Q: What does DFT-PBEsol give for lattice diffusion of Re in Rh (remark: the same calculation in r2SCAN missed its lab check)?
A: The excess energy of Re on a substitutional site over the most favorable Re configuration there is 0.00 eV.

Q: What does RPBE give for Re lattice diffusion in bcc W (remark: the same calculation in r2SCAN missed its lab check)?
A: The excess energy of Re on a substitutional site over the most favorable Re configuration there is 0.00 eV and the energy of the Re–vacancy pair on the W lattice sites above the Re ground-state configuration there is 2.97 eV.